compound  space group  case  lab value  functional  remark  result
SrO/BaO superlattice (rock salt, (110) orientation)  -  2 and 2 cation planes in turn, stress-free, space group Pmmn, pseudocubic axes a ≤ b  -  r²SCAN+rVV10  not checked against measurements  lattice constant a 5.334 Å; lattice constant b 5.334 Å; lattice constant c 5.338 Å; volume per formula unit 37.96 Å³; largest deviation of a cell angle from 90° 0.7 degrees
beta-Si3N4  P63/m  -  a = 7.608, c = 2.91 Å (β)  HSE06 (as a correction to r²SCAN forces)  -  lattice constant a 7.598 Å; lattice constant c 2.902 Å
rutile TiO2 codoped with 1 Ta_Ti and 1 N_O per 8 f.u.  -  lowest-energy configuration found, relaxed to zero stress, space group Cm, parent rutile axes with a ≤ b  -  DFT (PBEsol)  not checked against measurements  lattice constant a 4.623 Å; lattice constant b 4.623 Å; lattice constant c 2.967 Å; volume per formula unit 31.71 Å³; largest deviation of a cell angle from 90° 0.3 degrees
Al-doped rutile TiO2 with 2 Al replacing Ti and 1 O vacancy per 8 formula units  -  lowest-energy configuration found, (110) film under +1% biaxial strain, space group Cm, ideal rutile axes with a ≤ b  -  DFT-LDA  not checked against measurements  lattice constant a 4.513 Å; lattice constant b 4.513 Å; lattice constant c 2.957 Å; volume per formula unit 30.10 Å³; largest deviation of a cell angle from 90° 0.8 degrees